The reaction O-Si(OEt)3* + H2O → O-Si(OH)(OEt)2* + EtOH (co-reactant's ligand exchange; following O-H* + Si(OEt)4 → O-Si(OEt)3* + EtOH; the grafted Si is bonded to two O of the surface) on hydroxylated monoclinic HfO2(-111) with 2.3×10¹⁴ cm⁻² terminal and 2.3×10¹⁴ cm⁻² bridging OH groups (in-plane supercell area 1.31 nm²) was studied in r2SCAN+rVV10, where its Bader charge of the reacting Hf atom at the transition state equals 2.75 e, its Bader charge of the reacting Si atom at the transition state equals 3.31 e and its Bader charge of the reacting H atom at the transition state equals 0.64 e.